Simulation summary

ωB97M-V//ωB97X-D3(BJ) run on gas-phase dissociation WO(NMe2)2⁺ → WO(NMe2) + NMe2⁺ (remark: not checked against measurements; a ground state's spin is unsure; the ion is taken intact, though it has a lower isomer) finished: dissociation energy D_0 = 6.57 eV
a mean-field microkinetic model on rev-vdW-DF2 (worse than guessing on published processes) run on thermal ALD of RuSi on Ru/Si-terminated CsCl-type RuSi(110) from RuF5, then SiH3CH3, doses: 10 Pa for 2 s then 100 Pa for 10 s, with 5 s purges (remark: this model missed its lab check; some by-products' volatility is assumed; saturation is unsure, as dense layers rebuild the surface; no growth of RuSi, with solid C favoured; that may be false, as this functional puts deposition too far uphill) finished: net number of Ru atoms deposited per unit area per cycle at 300 °C = 0.00 atoms/nm², net number of Si atoms deposited per unit area per cycle at 300 °C = 0.00 atoms/nm²
rev-vdW-DF2 run on *CH3C(C)C(C)CH3 + *O → *CH3C(C)C(C)CH2 + *OH on Ru(0001) (remark: this method missed its lab check) finished: ΔE‡ from the separately adsorbed reactants = 1.51 eV
transition-state theory on rev-vdW-DF2//r2SCAN+rVV10 run on a-SiO2 (4.1 OH/nm²), bis(cyclopentadienyl)dihydridomolybdenum adsorbed on a full inhibitor layer of bis(dimethylamino)dimethylsilane (bound by SiMe2(NMe2)2 + H* → SiC4H12N* + C2H7N; 2.1 per nm²), 1.45 nm² periodic slab, gas held at 10 Pa (remark: not checked against measurements; one patch of a glass that a learned potential made; the slab has a lower form; with estimated vibrations) finished: common logarithm of the fraction of sites occupied by the intact molecule at equilibrium at 250 °C, disregarding reactions = -6.6
PBE0-D3(BJ)//ωB97X-D3(BJ) run on the gas-phase dissociative ionization e⁻ + SiCl3(NMe2) → SiCl3 + NMe2⁺ + 2 e⁻ (remark: not checked against measurements; a ground state's spin is unsure; the ion is taken intact, though it has a lower isomer) finished: thermodynamic energy threshold E_thr at 0 K = 12.63 eV
ωB97M-V//ωB97X-D3(BJ) run on electron-induced dipolar dissociation of gaseous Zn(CF3)2 into Zn(CF3)⁺ and CF3⁻ (remark: not checked against measurements) finished: thermodynamic energy threshold E_thr at 0 K = 9.47 eV
r2SCAN+rVV10 run on otherwise H-passivated Ge(001) 2×1 strained −1.5% in plane, reaction Cl* + H* → HCl(g) (recombinative desorption) at the two atoms of one dimer (Ge-Cl and Ge-H), slab model with a 2.48 nm² lateral cell (remark: this method missed its lab check on barriers) finished: reaction barrier = 1.79 eV, reverse activation energy from the adsorbed products = 0.00 eV, Ea,overall incl. desorption (largest energy increase from any state to a later one) = 2.11 eV
DFT-r2SCAN run on a-InGaZnO4 at a low density of 5.24 g/cm³, O atom (neighbours Zn at 1.90 Å (which has 3 O), Zn at 1.90 Å (3 O), Zn at 1.95 Å (4 O); 2.81 Å from the defect) at an O vacancy holding one H (charge +1; as H on metal; the missing O was bonded to 1 In and 2 Zn; nearest metals In at 1.9 Å, Zn at 2.2 Å, Zn at 2.3 Å, Zn at 3.3 Å and In at 4.1 Å) (remark: such values missed their lab check; a learned potential made the glass; includes a lasting rearrangement of the glass) finished: ¹⁷O quadrupole coupling C_Q (eQV_zz/h) = 5.24 MHz, quadrupolar asymmetry parameter ηQ = 0.51
DFT-PBEsol run on gadolinium-doped Al0.75Sc0.25N, hexagonal BN-like polymorph with planarity enforced, 8.33% cation-site doping, zero stress, one Al32Sc12Gd4N48 special quasirandom structure (SQS) (remark: not checked against measurements) finished: cell parameter a = 3.463 Å, c-axis length = 4.347 Å
PBE0-D3(BJ) on r2SCAN+rVV10 geometries run on a-AlN, one Kr atom, diffusion bottleneck in a single cell, its center 1.99 Å from the closest atom of the guest-free glass, closest contact d(Kr–Al) = 2.35 Å (remark: not checked against measurements; a learned potential made the glass; bonds of the glass change; a lower path may be missing) finished: activation energy of permeability (peak of the lowest-barrier path across the glass, gas-phase reference) = 8.05 eV, bottleneck energy of the easiest diffusion path through the glass, relative to the most stable site = 4.24 eV
ωB97X-D3(BJ) run on vapor-phase oxidative insertion of the acetylacetonate complex Ir(acac) into CH3CH2I yielding Ir(C2H5)(acac)I, acac: acetylacetonate finished: internuclear distance R(C-I) of the ruptured bond in the reaction product = 3.38 Å, C–I Mayer bond order in the product (broken bond) = 0.02, new Ir–C bond length in the product = 2.00 Å, Mayer's bond order for the new iridium-carbon bond in the reaction product = 0.98, new Ir–I bond length in the product = 2.58 Å, Mayer's bond order for the new iridium-iodine bond in the reaction product = 0.89
harmonic transition-state theory on rev-vdW-DF2 run on the reaction BHCl2* → BCl2* + H* on Mo(111) (remark: this method missed its lab check on barriers; further bonds break past the saddle) finished: log₁₀ of the forward rate constant kf (s⁻¹) at 200 °C = 6.3, log₁₀ of the forward rate constant kf (s⁻¹) at 300 °C = 7.5, log₁₀ of the forward rate constant kf (s⁻¹) at 400 °C = 8.3, log10 of the reverse rate constant in s⁻¹ at 300 °C, per site at unit coverages = 9.8, log10 of the fraction of gas-phase collisions with the surface that lead to reaction at 300 °C = 0.0